According to PBEsol, the (001) surface of ScBiO3 (P21/c) (15.0 Å film) has an ionisation energy of 5.5 eV.
At the vdW-DF2 level, a (101) slab of U2O2Te (I4/mmm) (7.4 Å film) (remark: doubtful: it includes the strain energy of another functional's geometry) shows an E_surf of 0.7 J m⁻².